Computed values

r2SCAN on r2SCAN+rVV10 geometries predicts that a C atom (in a molecule with no bond to the surface; bonded to 3 H and C) of intact adsorbed BuNH2 on amorphous SiO2 with 4.1 OH groups/nm² (adsorbed at an areal density of 0.69/nm²) (remark: one small patch, and a learned potential made the glass; the surface is metastable, as it has a lower form) has a ground-state QTAIM charge of C of 0.02 e, a final-state Bader charge of C, including the core-hole charge of -1.08 e and a Bader electrons gained by the adsorbate upon core-hole creation (overestimates the charge transfer) of 0.06. r2SCAN on r2SCAN+rVV10 geometries gives a C atom (bonded to H, O and C) of intact adsorbed MeCHO on Ru(0001) with a quarter monolayer of atomic oxygen adsorbed at hcp hollows in a (2×2) arrangement (adsorbed at an areal density of 0.99/nm²) a ground-state QTAIM charge of C of 0.88 e, a final-state Bader charge of C, including the core-hole charge of -0.23 e and a Bader electrons gained by the adsorbate upon core-hole creation (overestimates the charge transfer) of 1.04.